DFT results

bare Ru(0001), reaction HfCl4 → HfCl3* + Cl* at a full inhibitor layer of acetylacetone (enol) (bound by Hacac → C5H7O2* + ½ H2; 2.5 per nm²), 1.57 nm² cell | r2SCAN+rVV10 (remark: not checked against measurements; the inhibitors move aside, over an unknown barrier) | TS energy relative to separated reactants -0.62 eV | activation barrier from the adsorbed state 0.71 eV | ΔE‡ shift of the TS level by the inhibitor (inhibited − uninhibited, best site on each) 2.20 eV | ΔE_r for forming the adsorbed products from the non-interacting reactants -1.09 eV